Simulation summary

O₂* on dmpd-precovered Ru(101̄5) (1.2 dmpd/nm²) (1.69 nm² cell, dmpd: 2,4-dimethylpentadienyl) was studied in rev-vdW-DF2 (remark: an adsorbed state may be short-lived; it may split as it lands), where its d_min(O–Ru), adsorbate O to surface Ru equals 1.93 Å and its d_O–O of the adsorbed species equals 1.45 Å.